We ran DFT-HSE06 on O vacancy with added H near the amorphous ZrO2/amorphous Al2O3 interface (1.9 Å into the amorphous Al2O3 from interface 1) (remark: one site in one model; a metastable level; the passivant doesn't stay bonded at the defect; this method missed its lab check) and found that its +2/+1 trap level above the valence band edge of amorphous ZrO2 is 1.81 eV.